Computed values

Q: What does r2SCAN+rVV10 give for Fe4VSe5 (P2_1/c)?
A: The formation energy is -0.47 eV per atom.

Task: estimate the DFT (r2SCAN) result for MgReN3 (C2/c).
Answer: bulk modulus 103 GPa

Q: What does DFT (r2SCAN) give for Ti3MoN5 (Cm)?
A: The net magnetic moment is 0.00 μB per atom.

Q: What does DFT (r2SCAN) give for Pb3Cu8O16 (P-4)?
A: The energy above competing phases is 61 meV/atom and the states at Fermi level is 0.34 per eV per atom.

Q: What does r2SCAN+rVV10 give for La2PdAg2Bi4 (P2_1/m)?
A: The density is 10.04 g/cm³, the energy above competing phases is 14 meV/atom, the cohesive energy is 3.94 eV/atom and the states at Fermi level is 0.46 per eV per atom.

Task: estimate the r2SCAN+rVV10 result for TiF4 (P21/c).
Answer: density 3.32 g/cm³ and cohesive energy 5.34 eV/atom
In experiments on TiF4 (Pnma), the density is 2.798 g/cm³ (293.7 K) and the cohesive energy is 5.06 eV per atom (heats of formation).

Task: estimate the DFT (r2SCAN) result for Ru35BeO2 (P3m1).
Answer: net magnetic moment 0.00 μB per atom

Q: What does PBEsol+DMFT at 600 K with a fixed double counting give for Hf5Mo2Co8Al5 (I4/mmm) (double counting: fixed, bands: pbesol, kelvin: 600)?
A: The magnetic ions' share of the states at the poorer edge of the gap by DMFT, taken as 0 if there is no gap or a wide band sets it is 0.00 %.

Task: estimate the r2SCAN+U result for CuOsO3 (I4_122).
Answer: net moment per magnetic atom with spins free to turn 0.00 μB

Task: estimate the PET-MAD, harmonic, on a structure that the potential relaxed and DFT didn't result for Ga2RuOS2 (Pc).
Answer: lowest optical phonon at Γ (negative if imaginary) by a learned potential 10 cm⁻¹, highest phonon at Γ without the LO shift by a learned potential 697 cm⁻¹, lowest phonon among the waves that double the cell (negative if imaginary) by a learned potential 6 cm⁻¹, most imaginary phonon (negative, or 0 if there is none) by a learned potential 0 cm⁻¹, top of the phonon spectrum by a learned potential 697 cm⁻¹ and mean phonon frequency by a learned potential 254 cm⁻¹

Q: What does spin-polarised G0W0 from HSE06 (with r2SCAN+U's spin-orbit coupling added) give for tetragonal spinel CoV2O4 (start: HSE06)?
A: The band gap by G0W0 from HSE06 with spin-orbit coupling is 2.93 eV, the splitting of the conduction edge between the spins by G0W0 from HSE06 with spin-orbit coupling is 0.11 eV and the margin from the conduction edge up to the lowest empty d level by G0W0 from HSE06 with spin-orbit coupling is 0.00 eV.

Q: What does r2SCAN+rVV10 give for NiCu4P2 (Pbcm)?
A: The formation energy is -0.14 eV per atom.